orthorhombic IrTeBr (space group Pmmn) by optB86b-vdW => density 8.62 g/cm³, energy above competing phases 46 meV/atom
triclinic C4H2S4 (space group P1) by HSE06 => calculated band gap 1.38 eV
rhombohedral AgSbTe2 by HSE06 => formation energy -0.11 eV/atom [experimental value: AgSbTe2 (Fm-3m): formation enthalpy = -44.5 kJ/mol, or -0.115 eV/atom (298 K, EMF)]
monoclinic PtBr4 (space group P21/c) by r2SCAN+rVV10 => magnetic moment 0.00 μB/atom
rhombohedral LiF (space group R3m) by r2SCAN => density 2.70 g/cm³, energy above competing phases 26 meV/atom, cohesive energy 4.37 eV/atom [experimental value: LiF (Fm-3m): density = 2.646 g/cm³ (single crystal), cohesive energy = 854.33 kJ/mol (298.15 K, atomisation enthalpy at 298 K)]
rhombohedral Li3Ga2 (space group R-3m) by r2SCAN => bulk modulus 42 GPa
tetragonal BaPdF4 (space group I4/mcm) by HSE06 => calculated band gap 3.78 eV
BaBe(OH)4 (space group I4cm), compare: mixture by LDA => calculated band gap in LDA 4.35 eV
YAu2 (space group P6/mmm) by r2SCAN => magnetic moment 0.00 μB/atom
orthorhombic KNaBe2N2 (space group Aea2) by r2SCAN => volume 13.2 Å³/atom
rhombohedral Lu3O2NSe (space group R3m) by r2SCAN => density 9.93 g/cm³, energy above competing phases 82 meV/atom, cohesive energy 6.57 eV/atom
monoclinic Y2NbReN6 (space group P21) by r2SCAN => volume 12.2 Å³/atom
orthorhombic NaLuRh4B4 (space group F222) by r2SCAN => density 7.80 g/cm³, energy above competing phases 14 meV/atom, cohesive energy 5.75 eV/atom, states at Fermi level 0.15 per eV per atom
rhombohedral CaY3H6 (space group R-3m) by r2SCAN => largest atomic moment 0.04 μB, magnetisation 0.03 T, size of the spin polarisation at Fermi level 14 %, lead of parallel spins over the best other order 44 meV per magnetic atom
tetragonal Pt5CuBe (space group P4/mmm) by r2SCAN => density 17.57 g/cm³, cohesive energy 5.38 eV/atom, states at Fermi level 0.78 per eV per atom
orthorhombic K2AgCuO4 (space group Cmmm) by HSE06 => calculated least direct gap 2.78 eV
orthorhombic CuTaS2 (space group Pnma) by HSE06 => calculated band gap 0.22 eV
monoclinic Ba3(BO3)2 (space group C2/c) by r2SCAN => density 4.91 g/cm³, energy above competing phases -91 meV/atom, cohesive energy 6.26 eV/atom
rhombohedral Ba2CrTaO6 (space group R3m) by r2SCAN => magnetic moment 0.00 μB/atom
tetragonal LiAgCu2Se2 (space group P4mm) by r2SCAN => volume 16.9 Å³/atom
Li5Fe3O8 (space group C2) by HSE06 => band gap by HSE06 1.38 eV
orthorhombic VF2 (space group Pbcn) by r2SCAN+U => density 3.99 g/cm³, energy above competing phases 5 meV/atom [experimental value: VF2 (tetragonal, P42/mnm): density = 3960 kg/m³]
cubic Rb2TiBr6 (space group Fm-3m) by r2SCAN+rVV10 => volume 31.2 Å³/atom
rhombohedral LuGaO3 (space group R-3) by HSE06 => volume 11.6 Å³/atom